DFT results

3C-gallium phosphide, interstitial Al atom (Al_i)
functional: DD-RSH-CAM
remark: the guest may have taken a host atom's site
distance from the Al atom to its nearest neighbour, P (charge +1): 2.30 Å